First-principles data

When the band of the bend of OH bonded to two Hf (mixed with the Hf-O stretch of OH bonded to two Hf; the 5th highest in wavenumber of 5 such; 5 modes per cell) at the reacting site after the step O-H* + O-HfCl3* → (O)2HfCl2* + HCl (earlier: HfCl4 binds at O-H and loses Cl as HCl) on amorphous HfO2 with a surface OH density of 6.7 nm⁻² (cell area 1.2 nm²) is calculated with r2SCAN+rVV10 (remark: such values missed their lab check in r2SCAN+rVV10; one small patch, and a learned potential made the glass; the product may have lower forms), the harmonic wavenumber (intensity-weighted mean) is 587 cm-1 and the harmonic wavenumber with D in place of H is 467 cm-1.

We ran r2SCAN on a substitutional Be impurity at the B site neighboring an interstitial H atom in zinc-blende BAs (charge 0, Cs symmetry, local vibrational mode: the 2nd highest of 5, mainly a stretch of As-H) and found that its harmonic wavenumber is 1231 cm-1, its harmonic wavenumber (64-site cell, one k-point) is 1188 cm-1 and its harmonic wavenumber (D in place of the defect's H) is 913 cm-1.

We ran rev-vdW-DF2 on the band of the antisymmetric C-H stretch of CH3 bonded to Si (6 modes per cell) at the reacting site before the step O-SiMe3* + AlMe2(OiPr) → O-AlMe(OiPr)* + SiMe4 (earlier: SiMe3(NMe2) binds at O-H and loses NMe2 as HNMe2) on low-cristobalite SiO2(101) (single-silanol coverage: 4.9 nm⁻²) (cell area 1.6 nm²) (remark: such values missed their lab check in r2SCAN+rVV10) and found that its harmonic wavenumber (intensity-weighted mean) is 3010 cm-1.

We ran r2SCAN+rVV10 on a gain peak (mostly the rock of CH3 bonded to N) in the infrared difference spectrum (after less before, reacting groups only, field normal to the surface, 20 cm-1 line width) of the step O-H* + Hf(NMe2)4 → O-Hf(NMe2)3* + HNMe2 on OH-functionalized 4H-SiC(0001) with one group per top-layer Si atom (cell area 1.0 nm²) (remark: an idealized termination; the product may have lower forms) and found that its harmonic wavenumber is 1266 cm-1.

We ran rev-vdW-DF2 on the band of the in-plane vibration of H bonded to three Ru (the lower in wavenumber of 2 such; one mode per cell) at the reacting site after the step RuCp2 → C10H9Ru* + H* (RuCp2 dissociates at a C-H bond of a ring) on O/Ru(0001) at θ = 1/4 ML, hcp hollow sites, (2×2) (cell area 1.0 nm²) (remark: such values missed their lab check in r2SCAN+rVV10; the product may have lower forms) and found that its harmonic wavenumber is 658 cm-1.

We ran rev-vdW-DF2 on the band of the rock of SiH2 bonded to Cl and Ge (one mode per cell) at the reacting site after the step SiH3Cl(g) → SiH2Cl* + H* (at the two atoms of one dimer (bare Si and bare Ge)) on clean Si(001)-2×1 (2.4 nm² cell) (remark: the product may have lower forms) and found that its harmonic wavenumber is 451 cm-1.

We ran r2SCAN on C at a substitutional site neighboring Sb at a substitutional site in diamond-cubic Ge (at the measured lattice, charge +1, C3v symmetry, local vibrational mode: the 2nd highest of 2) and found that its harmonic wavenumber is 491 cm-1, its harmonic wavenumber (64-site cell, one k-point) is 471 cm-1 and its harmonic wavenumber (¹³C in place of ¹²C at the defect's C) is 473 cm-1.

We ran r2SCAN on a substitutional Ge impurity at the Y site neighboring an interstitial H atom in bixbyite Y2O3 (charge +2, C1 symmetry, local vibrational mode: the 2nd highest of 3 found about its light atoms, a bend or wag of H across its bond to O) and found that its harmonic wavenumber is 962 cm-1, its harmonic wavenumber (D in place of the defect's H) is 718 cm-1 and its harmonic wavenumber (¹⁸O in place of ¹⁶O at an O 0.99 Å from the defect's H) is 960 cm-1.